initially clean a-HfO2 with substitutional S_O at an areal density of 7.5 nm⁻², reaction O(surface) + H2S(g) → S(surface) + H2O(g), 1.20 nm² supercell
functional: r²SCAN+rVV10
remark: not checked against measurements; a rebuilt layer, which a real surface needn't reach; one patch of a glass that a learned potential made; the slab may be too thin
mean reaction energy (from zero up to this coverage): 0.39 eV
mean reaction energy (from 5.0 per nm² up to this coverage): 0.87 eV

initially bare Si0.5Ge0.5(100), with buckled dimers (p(2×2)), after adsorbing 13.1 Br per nm², reaction 1/2 Br2(g) → Br(surface), 1.23 nm² supercell
functional: r²SCAN+rVV10
remark: this method missed its lab check on metals; a rebuilt layer, which a real surface needn't reach; one random arrangement of the alloy
mean reaction energy (from zero up to this coverage): -1.63 eV
mean reaction energy (from 9.8 per nm² up to this coverage): -1.30 eV

rearranged fluorinated β-Ga2O3(010) surface (terminal and bridging F) at an adsorbed HF coverage of 1.5 nm⁻², reaction HF(g) → HF(surface, split or whole), 1.37 nm² supercell
functional: rev-vdW-DF2//r²SCAN+rVV10
remark: not checked against measurements; a rebuilt layer, which a real surface needn't reach
mean reaction energy (from zero up to this coverage): -0.85 eV
mean reaction energy (from 0.7 per nm² up to this coverage): -0.86 eV

F/Cu(111) with 18.2 F atoms nm⁻² adsorbed on the originally clean surface, reaction F(g) → F(surface), 0.66 nm² supercell
functional: rev-vdW-DF2//r²SCAN+rVV10
remark: r2SCAN+rVV10 missed its lab check; a rebuilt layer, which a real surface needn't reach
mean reaction energy (from zero up to this coverage): -3.70 eV

surface-hydroxylated hexagonal La2O3(0001) with a rearranged, OH-bearing structure, after replacement of 7.5 × 10¹⁴ OH/cm² with F, reaction OH(surface) + HF(g) → F(surface) + H2O(g), 1.20 nm² supercell
functional: RPBE//r²SCAN+rVV10
remark: not checked against measurements
mean reaction energy (from zero up to this coverage): -0.87 eV
mean reaction energy (from 5.0 per nm² up to this coverage): -0.81 eV

H/Mo(110) with 21.5 H atoms nm⁻² adsorbed on the originally clean surface, reaction 1/2 H2(g) → H(surface), 0.84 nm² supercell
functional: r²SCAN+rVV10
remark: this method missed its lab check
mean reaction energy (from zero up to this coverage): -0.54 eV
mean reaction energy (from 14.3 per nm² up to this coverage): -0.01 eV

initially bare α-MoO3(010), after replacing 3.1 O per nm² by 2 F each, reaction O(surface) + F2(g) → 2 F(surface) + 1/2 O2(g), 1.29 nm² cell
functional: HSE06//r²SCAN+rVV10
remark: not checked against measurements; a rebuilt layer, which a real surface needn't reach; the slab may be too thin
mean reaction energy (from zero up to this coverage): -3.49 eV

Si(111):Cl with one Cl on every top-layer Si atom, plus 3.5 adsorbed Cl per nm², reaction Cl(g) → Cl(surface), 1.15 nm² supercell
functional: RPBE//r²SCAN+rVV10
remark: r2SCAN+rVV10 missed its lab check on metals; a rebuilt layer, which a real surface needn't reach
mean reaction energy (from zero up to this coverage): -1.74 eV

initially bare Ag(100), after adsorbing 6.0 Br per nm², reaction 1/2 Br2(g) → Br(surface), 1.33 nm² cell
functional: r²SCAN+rVV10
remark: this method missed its lab check
mean reaction energy (from zero up to this coverage): -2.04 eV
mean reaction energy (from 3.0 per nm² up to this coverage): -1.97 eV

reconstruction of the F-bearing fluorinated (10-10) face of hexagonal wurtzite ZnO, with 4.5 O removed per nm² and 2 F put in place of each, reaction O(surface) + 2 HF(g) → 2 F(surface) + H2O(g), 1.34 nm² supercell
functional: rev-vdW-DF2//r²SCAN+rVV10
remark: not checked against measurements; a rebuilt layer, which a real surface needn't reach
mean reaction energy (from zero up to this coverage): -1.07 eV
mean reaction energy (from 3.0 per nm² up to this coverage): -0.85 eV

Br/Au(100) with 5.9 Br atoms nm⁻² adsorbed on the originally clean surface, reaction HBr(g) → Br(surface) + 1/2 H2(g), 1.34 nm² supercell
functional: rev-vdW-DF2//r²SCAN+rVV10
remark: r2SCAN+rVV10 missed its lab check
mean reaction energy (from zero up to this coverage): -0.77 eV

initially clean β-Si3N4(10-10) with 13.6 Cl/nm² adsorbed, reaction Cl(g) → Cl(surface), 1.32 nm² supercell
functional: rev-vdW-DF2//r²SCAN+rVV10
remark: not checked against measurements; a rebuilt layer, which a real surface needn't reach
mean reaction energy (from zero up to this coverage): -2.32 eV